Calculated properties

At the r²SCAN+rVV10 level, SnY₅Te₄ (I4/m, tetragonal) shows a ρλ along the worst axis of 21.3 ×10⁻¹⁶ Ω m².
According to r²SCAN, TaTi₃ (Imm2, orthorhombic) has a ρλ along the worst axis of 16.6 ×10⁻¹⁶ Ω m².
According to r²SCAN, Pd₄LaSi₂ (P4₂/mnm, tetragonal) has a ρλ along the worst axis of 22.9 ×10⁻¹⁶ Ω m².
At the r²SCAN level, GaNi₅Si (P4/mmm, tetragonal) shows a ρλ along the worst axis of 13.8 ×10⁻¹⁶ Ω m² and a spin polarisation of the current of 8 %.
According to r²SCAN+rVV10, GaSr₂GeTe₅ (Cmc2₁, orthorhombic) has a ρλ along the worst axis of 443 ×10⁻¹⁶ Ω m².
At the r²SCAN level, Ga₃RuCo₂ (P4/mmm, tetragonal) shows a ρλ along the worst axis of 21.0 ×10⁻¹⁶ Ω m².
According to r²SCAN, Rh₆MgGe₄ (P6̄m2, hexagonal) has a ρλ along the worst axis of 24.2 ×10⁻¹⁶ Ω m².
According to r²SCAN, CuNi₄Mn (P2₁/m, monoclinic) has a ρλ along the worst axis of 11.4 ×10⁻¹⁶ Ω m² and a spin polarisation of the current of 69 %.
At the r²SCAN level, GaZnPdIr (P4mm, tetragonal) shows a ρλ along the worst axis of 18.9 ×10⁻¹⁶ Ω m².
At the r²SCAN level, Nb₄C₂AsP (P6̄m2, hexagonal) shows a ρλ along the worst axis of 13.1 ×10⁻¹⁶ Ω m².
At the r²SCAN level, YIrH3 (Cmcm) shows a ρλ along the worst axis of 917 ×10⁻¹⁶ Ω m².
According to r²SCAN, Zn₃AuPd₂ (P4/mmm, tetragonal) has a ρλ along the worst axis of 10.9 ×10⁻¹⁶ Ω m².
At the r²SCAN level, YZnAl (Ima2) shows a ρλ along the worst axis of 22.8 ×10⁻¹⁶ Ω m² and a spin polarisation of the current of 22 %.
According to r²SCAN, Ag₉Ti (C2/m, monoclinic) has a ρλ along the worst axis of 24.5 ×10⁻¹⁶ Ω m².
At the r²SCAN level, RuCu₃S₄ (I4̄2m, tetragonal) shows a ρλ along the worst axis of 69.1 ×10⁻¹⁶ Ω m².
At the r²SCAN level, Sc₃PSe₂ (C2/m, monoclinic) shows a ρλ along the worst axis of 24.1 ×10⁻¹⁶ Ω m².